DFT results

| formula | symmetry | system | experimental value | method | remark | result |
|---|---|---|---|---|---|---|
| ordered Zr0.5Ti0.5N | R-3m | (11-20) surface, 9.3 Å thick film | - | PBE | doubtful: it includes the strain energy of another functional's geometry | surface formation energy 2.50 J/m² |
| GaInNSb | P3m1 | (11-20) surface, 5.8 Å thick film | - | PBEsol | - | electron work function 4.67 eV |
| ordered In0.5Ga0.5P0.75As0.25 | Amm2 | - | - | revPBE+D3(BJ) | - | theoretical electronic band gap 0.51 eV |
| magnesium oxide (MgO) | F-43m | - | MgO (phase not stated): formation enthalpy = -146.1 kcal/mol (291 K, possibly amorphous, state uncertain) | AM05 | doubtful: it includes the strain energy of another functional's geometry | formation energy from the elements -2.54 eV per atom |
| ordered W0.75Mo0.25SSe | P3m1 | bismuth-on-sulfur substitution (Bi_S) (site 3 of 4), substitution level 1/12 | - | PBE+D3(BJ) | - | lattice parameter along the a axis 3.223 Å; c-axis lattice parameter 25.31 Å; mean dopant–neighbour distance over the 3 closest atoms 2.887 Å; relative variation of the volume per atom 2.153 % |
| ThRu2Ge2 | I4/mmm | Bi substituting for Ge, 1 in 10 | - | r2SCAN | - | lattice parameter along the a axis 4.311 Å; c-axis lattice parameter 10.08 Å; mean dopant–neighbour distance over the 5 closest atoms 2.674 Å; relative variation of the volume per atom 2.747 % |
| hexagonal tantalum disilicide | - | (0001) surface, 11.0 Å thick film | - | PBE | - | surface formation energy 2.36 J/m² |
| ZnIn2S4 | Fd-3m | neutral In vacancy, 28-atom cell | - | PBEsol | - | highest spin moment of any atom 0.169 μB |